[GGA-PBEsol] orthorhombic Al2B2GaN2P3 (space group Imm2) (remark: doubtful: the cell and its end members may not have kept one structure): energy of mixing from GaAl2B2N5 and GaAl2B2P5 in the Imm2 structure = 389.1 meV/atom